Calculated properties

Te on S's site in free-standing monolayer 2H-MoS2 by r2SCAN+rVV10 → most stable charge with Fermi level in mid gap 0.00 e
substitutional Zr on the W site in freestanding 2H-WS2 monolayer by HSE06 → most stable charge with Fermi level in mid gap -1 e, highest stable charge 0.00 e, lowest stable charge -2 e
Re_Pt in free-standing monolayer 1T-PtSe2 by dielectric-dependent range-separated hybrid r2SCAN → most stable charge with Fermi level in mid gap 0.00 e, highest stable charge 1 e, lowest stable charge -1 e
h-BN (monolayer, free-standing), defect: Sn_N by r2SCAN+rVV10 → most stable charge with Fermi level in mid gap 0.00 e
substitutional Ta on the Mo site in freestanding 2H-MoTe2 monolayer by rev-vdW-DF2 → most stable charge with Fermi level in mid gap -1 e
in-plane Se divacancy in free-standing monolayer GaSe by HSE06 → most stable charge with Fermi level in mid gap 0.00 e, highest stable charge 2 e, lowest stable charge -2 e
W replacing one S atom in an isolated Janus WSSe monolayer of 2H type by dielectric-dependent range-separated hybrid r2SCAN → most stable charge with Fermi level in mid gap 0.00 e, highest stable charge 1 e, lowest stable charge -1 e
an adatom of O on free-standing monolayer WSe2 (2H) under 2% biaxial tension by r2SCAN+rVV10 → most stable charge with Fermi level in mid gap 0.00 e